Ru(0001) surface with a 1/4 ML p(2×2) oxygen adlayer in hcp hollow sites, Cl atom (in Cl2Si; bonded to Si, and to Ru of the surface) of reacted SiHCl3 (split into Cl2Si (on O and Ru), H (on Ru) and Cl (on Ru)), surface coverage 0.99 nm⁻² | RPBE ΔSCF on r²SCAN+rVV10 geometries (remark: its lab check passed, but had no case like this; other products may be lower) | chlorine 2p3/2 electron binding energy below the Fermi level after calibration against a single experimental peak 198.85 eV
hydroxylated monoclinic HfO2(-111), with 2.3 terminal OH and 2.3 bridging OH per nm², Cl atom (bonded to Zr, and to Hf of the surface; one of 2 alike) of intact adsorbed ZrCl4, coverage 0.76 per nm² | PBEsol ΔSCF on r²SCAN+rVV10 geometries (remark: its lab check passed, but had no case like this; at best metastable, as a reacted form is lower; a bond of the surface opens) | Cl 2p3/2 XPS peak position on a binding-energy scale zeroed at the adsorbate-free surface's vacuum level and calibrated with one measured line 203.72 eV